First-principles data

Crystal; Space group; Method; Bulk modulus [GPa]
Mn2CuS4; No. 227; r2SCAN meta-GGA; 88